## Hf5 N3 Tl2 (No. 166)
DFT (r2SCAN) results
ΔHf: -1.16 eV per atom

## K3 O8 V3 (No. 164)
r2SCAN+U+rVV10 results
ΔHf: -2.44 eV per atom

## α-Bi2Se3
r2SCAN+D4 results
ΔHf: -0.44 eV per atom
experiment: formation enthalpy -33.45 kcal/mol, or -0.2901 eV/atom (298 K, thermochemical measurement)

## ordered ZnSn0.5Ge0.5N2 (No. 31)
r2SCAN+rVV10 results
ΔHf: -0.26 eV per atom

## Ruddlesden–Popper Sr3Ti2O7 (No. 139)
DFT (r2SCAN) results
ΔHf: -3.41 eV per atom

## C7 N1 S8 Y16 (No. 2)
hybrid DFT (HSE06) results
ΔHf: -1.54 eV per atom

## B2 C2 Mg1 (No. 58)
DFT (r2SCAN) results
ΔHf: -0.22 eV per atom

## F48 Ga1 Ir7 Mg8 (No. 148)
DFT (r2SCAN) results
ΔHf: -2.56 eV per atom